Calculated properties

low-density a-InGaZnO₄ (ρ = 5.53 g/cm³), O atom (bonded to 3 Ga; 2.45 Å from the defect) at an O vacancy (charge +2; the missing O was bonded to 3 Ga and 1 Zn; nearest metals Ga at 2.1 Å, Zn at 2.3 Å, Ga at 2.4 Å, Ga at 2.4 Å and Ga at 3.1 Å) by LAK on r²SCAN geometries (remark: such values missed their lab check; a learned potential made the glass) → C_Q(¹⁷O) 5.23 MHz